Simulation summary

- HfSnO4 [I41md, no. 109]: PET-OMAD-S (machine-learned potential) polycrystalline transverse sound velocity 3.017 km s⁻¹, θD from the mean sound velocity 436.4 K